Calculations on GaLa3 in Pm-3m with linear response in r2SCAN yield an electron-phonon coupling strength of 3.86.